CoGe (No. 62) was studied in r²SCAN (remark: With all its spins parallel, the crystal lies 55 meV per spin above this order in r2SCAN, which is far less than in the model. So its spins don't follow the model, and none of these values can be relied on), where its Neel temperature equals 510 K, its mean field temperature equals 717 K, its Curie Weiss temperature equals -318 K, its magnon bandwidth equals 660 meV, its fastest magnon speed equals 160 km/s and its slowest magnon speed equals 53 km/s.
Y3RhIr2Zn2Sn (Amm2) was studied in r²SCAN, where its formation energy equals -0.77 eV/atom.
Within r²SCAN, Y2NiAl3 (No. 194) is found to have a mean Bader basin volume (Y) of 16.4 Å³, a mean Bader basin volume (Ni) of 22.1 Å³ and a mean Bader basin volume (Al) of 19.2 Å³.
CeS2I2 (P-1) was studied in r2SCAN+rVV10, where its electrons per atom (filled shells, Ce 5d) equals 2.2, its electrons per atom (filled shells, Ce 4f) equals 1.1, its band centre from the valence band top (filled shells, Ce 4f) equals -0.79 eV, its electrons per atom (filled shells, S 3p) equals 4.1, its band centre from the valence band top (filled shells, S 3p) equals -2.78 eV and its electrons per atom (filled shells, I 5p) equals 5.2.
MgO (No. 194) was studied in r²SCAN, where its gap slope with pressure equals 55.0 meV/GPa, its calculated gap slope with log volume equals -9.08 eV, its calculated least direct gap slope with log volume equals -9.09 eV and its hydrostatic bulk modulus equals 165 GPa. In experiments on MgO (Fm-3m), the bulk modulus is 167 GPa (300 K).
Within HSE, Ba2LaRhO6 (Fm-3m) is found to have a calculated band gap of 1.17 eV.
Within HSE, Ca2VF8 (No. 12) is found to have a sizes of the largest moments within atomic spheres (V) of 0.76 μB.
MnN (No. 12) was studied in r²SCAN, where its nearest neighbours (Mn–N) equals 1.95 Å.
Within r²SCAN, V6WGe (No. 38) is found to have an interband ε2 (3 eV) of 25 and an interband ε2 (5 eV) of 12.
Within r²SCAN, TiSi (No. 63) is found to have a nearest neighbours (Si–Si) of 2.37 Å and a nearest neighbours (Ti–Si) of 2.56 Å.
Mn3Rh (I4/mmm) was studied in r²SCAN, where its interband ε2 (0.5 eV) equals 41, its interband ε2 (0.75 eV) equals 34, its interband ε2 (1 eV) equals 39, its interband ε2 (1.25 eV) equals 34, its interband ε2 (1.5 eV) equals 33 and its interband ε2 (2 eV) equals 29.
Within r²SCAN, VNi2B4 (No. 71) is found to have a mean Bader charge (V) of 1.35 e, a mean Bader charge (Ni) of 0.25 e and a mean Bader charge (B) of -0.46 e.
Within r²SCAN, NiCu3 (No. 47) is found to have a width of hyperbolic range of 0.00 eV and a mean interband ε2 from 800 to 2500 nm of 35.
Rh6Pt (No. 12) was studied in r²SCAN, where its wavelength (dip in reflectance) equals 400 nm and its reflectance (dip in reflectance) equals 75 %.
CaAl12O19 (P63mc) was studied in r²SCAN, where its field gradient Vzz (Ca) equals -0.83 ×10²¹ V/m², its field gradient's asymmetry (Ca) equals 0.00, its quadrupole coupling size (Ca) equals 0.822 MHz and its highest NQR line (Ca) equals 0.176 MHz.
PdPt5Cu6 (P2/m) was studied in r²SCAN, where its colour CIELAB (L*) equals 83, its colour CIELAB (a*) equals 3, its colour CIELAB (b*) equals 7 and its colour CIELAB (C*) equals 7.
Within r²SCAN, Na3MgHP2O8 (No. 2) is found to have an elastic constant (C24) of -1.4 GPa, an elastic constant (C25) of 6.6 GPa, an elastic constant (C26) of 6.6 GPa, an elastic constant (C34) of 6.8 GPa, an elastic constant (C35) of 8.2 GPa and an elastic constant (C36) of -2.7 GPa.
Co2Rh4GaAl (No. 123) was studied in r²SCAN, where its absorption of a small sphere in water (400 to 700 nm) equals 11 μm²/μm³ and its absorption of a small sphere in water (700 to 1350 nm) equals 3.5 μm²/μm³.
C12H10CuN4O4 (No. 14) was studied in r2SCAN+rVV10, where its net magnetic moment equals 0.03 μB/atom.
BaPbAl4O8 (No. 44) was studied in r2SCAN+SOC, where its r2SCAN gap with the coupling equals 4.36 eV.
ZnInF5 (No. 15) was studied in r²SCAN, where its hole mass (at 6° from the normal to the bc plane) equals 1.2 m_e, its hole mass (along b) equals 5.1 m_e and its hole mass (at 6° from c) equals 17 m_e.
Ca2NiIr3 (R-3m) was studied in r²SCAN, where its magnetisation equals 0.067 T and its spin polarisation at Fermi level equals 3 %.
Within r2SCAN+SOC, Ba2ThS6 (No. 137) is found to have a valence spin splitting of 0.00 meV, a valence spin splitting coefficient α of 0.00 eV Å, a conduction spin splitting of 0.00 meV and a conduction spin splitting coefficient α of 0.00 eV Å.
CuZnSb2 (No. 38) was studied in r²SCAN, where its resistivity times mean free path along worst axis equals 87.8 ×10⁻¹⁶ Ω m².
Cs2BiSb2 (No. 69) was studied in r2SCAN+rVV10, where its mean electron effective mass equals 2.00 m_e.
YZr2Ga4 (No. 139) was studied in r²SCAN, where its states at the Fermi level equals 0.72 per eV per atom.
Within r2SCAN+rVV10 shifted to the HSE06 gap, C18H26F12HgN2P2S2 (P-1) is found to have a refractive index at 589 nm (at 41° from a) of 1.59, a refractive index at 589 nm (at 50° from b) of 1.76 and a refractive index at 589 nm (at 41° from b) of 1.88.
Within r²SCAN, UMn4Al8 (No. 139) is found to have a resistivity times mean free path along worst axis of 20.2 ×10⁻¹⁶ Ω m² and a spin polarisation of current of 34 %.
Within r²SCAN, La5Ni2Ag (No. 140) is found to have an electrons per atom (filled shells, La 5d) of 2.3, a band centre from the Fermi level (filled shells, La 5d) of -1.50 eV, an electrons per atom (filled shells, La 4f) of 0.2, a band centre from the Fermi level (filled shells, La 4f) of -1.28 eV, an electrons per atom (filled shells, Ni 3d) of 8.8 and a band centre from the Fermi level (filled shells, Ni 3d) of -1.97 eV.
NaLiY2Te4 (P2/m) was studied in r2SCAN+rVV10, where its nearest neighbours (Y–Te) equals 3.06 Å, its nearest neighbours (Li–Te) equals 3.11 Å and its nearest neighbours (Na–Te) equals 3.14 Å.
Sc4Bi2O (No. 139) was studied in r²SCAN, where its plasma frequency equals 2.39 eV, its rms Fermi velocity equals 2.91 ×10⁵ m/s, its resistivity times mean free path equals 26.7 ×10⁻¹⁶ Ω m², its lowest plasma frequency equals 1.66 eV, its highest plasma frequency equals 2.68 eV and its resistivity times mean free path along best axis equals 21.7 ×10⁻¹⁶ Ω m².
Within r²SCAN, MgZnGa (No. 38) is found to have a states at the Fermi level of 0.31 per eV per atom.